DFT results

The (100) surface plane of CrFe5Ni6 intermetallic (space group C2/m, monoclinic) (6.1 Å film) was studied in BEEF-vdW (remark: doubtful), where its computed electronic band gap equals 0.0 eV.
an Al3InPAs3(11-20) slab (space group P3m1, trigonal) (8.1 Å film) was studied in HISS, where its computed electronic band gap equals 2.6 eV.
The (100) surface plane of InAl4Sb5 (indium aluminum antimonide) (space group I-4m2, tetragonal) (4.4 Å film) was studied in hybrid DFT (HSE06), where its computed electronic band gap equals 1.8 eV.
hexagonal Laves phase Re2Lu was studied in hybrid DFT (HSE06), where its computed electronic band gap equals 0.0 eV.
a Cu2TeSe3(010) slab (space group Cc, monoclinic) (5.7 Å film) was studied in HSE12, where its computed electronic band gap equals 1.1 eV.
A (11-20) thin film of SrAu2Ga2Sn intermetallic (about 9 Å thick, with Cd for the outermost Au) was studied in hybrid DFT (HSE06), where its computed electronic band gap equals 0.0 eV.
Within hybrid DFT (HSE06), the (100) surface plane of Ti2Ni2CuAl5 intermetallic (space group P4/mbm, tetragonal) (4.3 Å film) is found to have a computed electronic band gap of 0.0 eV.
Within hybrid DFT (HSE06), the (001) surface plane of RhBiSe (rhodium bismuth selenide) (space group P213, cubic) (6.3 Å film) is found to have a computed electronic band gap of 0.2 eV.
Within hybrid DFT (HSE06), CdHg5Se6 (cadmium mercury selenide) (space group P31m, trigonal) is found to have a computed electronic band gap of 0.2 eV.
Within DFT (PBEsol), the (110) surface of Sr2MgZn (space group Fm-3m) (5.6 Å film) is found to have a computed electronic band gap of 0.0 eV.
InSiO3 (space group P-31m, trigonal) was studied in DD-r2SCANH, where its computed electronic band gap equals 4.5 eV.
a Sn4GeSe5(100) slab (space group I4, tetragonal) (13.9 Å film) was studied in hybrid DFT (HSE06), where its computed electronic band gap equals 0.6 eV.
Within optPBE-vdW, Pt4NiCu5 intermetallic (space group C2/m, monoclinic) is found to have a computed electronic band gap of 0.0 eV.
Within hybrid DFT (HSE06), a (11-20) thin film of gadolinium diboride (GdB2) (about 8 Å thick) is found to have a computed electronic band gap of 0.0 eV.
A two-dimensional structure of Hf2ZrTiSe8 (hafnium zirconium titanium selenide) (space group C2/m, monoclinic) (2 layers) was studied in rev-vdW-DF2 (remark: doubtful: the gap is so narrow that the bands may be crossed or inverted), where its computed electronic band gap equals 0.1 eV.
Within r2SCANh, Pt4Rb2SeS5 (space group Cm, monoclinic) is found to have a computed electronic band gap of 2.0 eV.
V5InB2 (vanadium indium boride) (space group Immm, orthorhombic) was studied in DFT (PBEsol), where its computed electronic band gap equals 0.0 eV.
The (10-11) surface plane of magnesium hafnate (MgHfO3) (space group R-3, rhombohedral) (4.4 Å film) was studied in DFT (r2SCAN), where its computed electronic band gap equals 4.6 eV.
La4Au2Ag3 intermetallic (space group P-3m1, trigonal) was studied in DFT (r2SCAN), where its computed electronic band gap equals 0.0 eV.
The (10-10) surface plane of MgYNi2Si2 (magnesium yttrium nickel silicide) (space group P-3m1, trigonal) (7.0 Å film) was studied in hybrid DFT (HSE06), where its computed electronic band gap equals 0.0 eV.
The (110) surface of RhAuGa3 (space group C2/m) (13.1 Å film) was studied in HISS, where its computed electronic band gap equals 0.0 eV.
A sheet of Zr3S5Te (space group P31m) (1 layer) was studied in MGGAC, where its computed electronic band gap equals 1.4 eV.
A two-dimensional structure of CdAt2 (space group R-3m, rhombohedral) (2 layers) was studied in TASK, where its computed electronic band gap equals 3.0 eV.
Within HISS, the (010) surface plane of SrCa2In2Ge (strontium calcium indium germanide) (space group Cmcm, orthorhombic) (5.8 Å film) is found to have a computed electronic band gap of 0.0 eV.